Crystal & Symmetry & Case & Method & Computed maximum gap around the Fermi energy [eV] & Computed HOMO-LUMO gap [eV] \\
\hline
CaSn2S4 & Ama2 & neutral S vacancy (2-fold site), 28-atom cell & TASK & 2.135 & 2.135 \\